Simulation summary

Task: estimate the PBE+D3(BJ) result for In4TeSe2S [R3m, No. 160].
Answer: frequency of the lowest Γ-point optical mode (negative values denote imaginary frequencies) 19.53 cm-1